| compound | symmetry | case | functional | remark | result |
|---|---|---|---|---|---|
| hexagonal lanthanum(III) oxide | P-3m1, No. 164 | N_O-H_i pair, charge -1, spin 1/2, on the O site with 6 La at a mean 2.73 Å, about C3v symmetry, nucleus: La with 7 O at 2.30 to 2.78 Å, 4.6 Å from the atom with the most spin, mean of 3 alike | HSE06 | hardly checked against measurements for such a metal; this charge is never the stable one; the orbital term is left out, and may be large; the isotropic part lacks core polarization | principal ¹³⁹La hyperfine value (smallest in size) 16.0 MHz; principal ¹³⁹La hyperfine value (middle in size) 16.7 MHz; principal ¹³⁹La hyperfine value (largest in size) 17.0 MHz |
| HfZrO4 | Pc | N on O's site next to W on Hf's site, polar orthorhombic phase, Hf and Zr in alternate (001) planes, charge -1, spin 1, on the O site with 2 Hf and 2 Zr at a mean 2.19 Å, about C1 symmetry, nucleus: W with 1 N at 2.05 Å and 6 O at 2.06 to 2.30 Å, part of the defect and with the most spin | DD-PBE0 on HSE06 geometries | - | net spin on the atom (in its Voronoi cell) 1.478 electrons |
| a shorted capacitor of polar (Pca21) Hf0.5Zr0.5O2 (001) between Mo(110) electrodes | - | 8 cation planes thick, ordered alloy, bcc Mo strained to fit the film, abrupt single-domain model, polarization counted from cubic fluorite, with Zn in place of all the outermost cations and 1 O removed for each outermost cation at its top interface, at the bottom electrode | RPBE on r2SCAN+rVV10 geometries | the same calculation in r2SCAN+rVV10 missed its lab check; includes any change in the interface's bonding | change in the electron barrier on polarization switching (pointing away from the electrode minus toward it) 0.26 eV |
| a Si dangling bond (backed by three Si) near the interface of HfO2 on Si(001) | - | 0.7 Å into the Si from interface 2, the lower (001) face of Si against HfO2, total charge 0, reaction: Si-Cl + H2O → Si-OH + HCl | RPBE | one path at one site in one model; an end point may not be fully relaxed; the path dips below its end; not checked against measurements | reaction energy (final less initial state) -0.29 eV |
| La-doped Pbcn HfO2 with 6.25% of the cation sites substituted, charge-compensating vacancies on 1.56% of the O sites and additional uncompensated vacancies on 3.12% of the O sites | - | zero stress, one Hf30La2O61 special quasirandom structure (SQS) | r2SCAN | not checked against measurements; an electronic state is unsure | shortest edge of the pseudocubic cell 4.952 Å; middle edge of the pseudocubic cell 5.232 Å; longest edge of the pseudocubic cell 5.719 Å |
| β-Si3N4(0001) with 6.0 NH2 and 6.0 NH per nm² | - | N atom (in C8H20N3W; bonded to 2 H and W) of the adsorbed product of the step N-W(NtBu)2(NMe2)* + NH3 → N-W(NtBu)2(NH2)* + HNMe2 (earlier: W(NtBu)2(NMe2)2 binds at N-H and loses NMe2 as HNMe2), coverage 0.67 per nm² | HSE06 ΔSCF on r2SCAN+rVV10 geometries | not checked against measurements; the product may have lower forms | core-level N 1s binding-energy shift (relative to N bonded to 3 H in gaseous NH3) -2.92 eV |
| zinc-blende GaSb | F-43m | vacancy on Sb's site, charge +1 | PBEsol (partly with r2SCAN force constants) + T-matrix | not checked against measurements; the defect's scattering is probably a little low; a charged defect's resonance can depend on the cell's size; from a small supercell, whose images affect the defect strongly; the host's gap nearly or wholly closes in this functional; a lower structure may have been missed; this charge state may not be the stable one | lowest resonant phonon-scattering frequency (sharp or broad, from the scattering phase shifts) 1.1 THz |
| wurtzite GaN alloyed with Zn and Zr at 8.33% and 8.33% of the cation sites, respectively | - | (0001) thin film under +2% biaxial strain, one quasirandom Ga40Zn4Zr4N48 supercell | LDA | the same calculation in r2SCAN+rVV10 missed its lab check | optical permittivity perpendicular to c 6.27; optical permittivity along c 6.41 |